First-principles data

With HSE06@PBE, we obtain for Cd4SSeTe2 (#25) a calculated band gap of 1.1 eV.

Calculations on Ti2WSi2Ge4 (C2) with r2SCAN yield a calculated band gap of 0.0 eV.